| compound | case | theory | remark | effective coordination number averaged over Hf sites | mean Hf bond distance [Å] | average Bader charge of Hf [e] | mean bond-vector change far from the dopant atoms [Å] |
|---|---|---|---|---|---|---|---|
| freestanding ZrO2 membrane with (-111) faces and 6 cation layers, derived from the monoclinic P21/c polymorph | bare, Hf_Zr doping, 1 per 44 Å² cell, dopants in the middle of the film | r²SCAN+rVV10 | not checked against measurements | 6.8 | 2.130 | 2.65 | 0.00 |